Computed values

Crystal & Space group & System & Functional & Remark & Result \\
\hline
orthorhombic CsMgAgS2 & Cmme, No. 67 & ε_biax = -1.5% in the (010) plane & DFT (r2SCAN) & - & strain energy 2.046 meV per atom; average in-plane stress (tensile positive) -0.807 GPa \\
CsY2TlTe4 & P-6m2 & - & DFT (LDA) & - & elastic modulus C13 26.12 GPa; elastic modulus C33 69.09 GPa; elastic modulus C44 25.69 GPa; Hill-averaged Poisson ratio 0.265; aggregate compressional wave velocity VP 3.229 km/s; transverse wave speed cT in a polycrystalline solid 1.827 km/s \\
orthorhombic Li2PtS2 & Cmc21, No. 36 & - & DFT (r2SCAN) & without LO-TO splitting & ω_max(Γ) 358 1/cm \\
monoclinic Gd3GaO6 & Cm, No. 8 & - & hybrid DFT (HSE06) & - & ω_max(Γ) of the simulation cell 713.5 1/cm; maximum site-projected spin moment 6.915 μB \\